Computed values

PtAl (P213), 0.2 at.% excess Al by RPBE + dilute-defect thermodynamics (remark: the same calculation in r2SCAN missed its lab check on diffusion in compounds; a lower path may exist) → effective diffusion activation energy at 300 °C, divacancy mechanism, including formation and migration terms 3.65 eV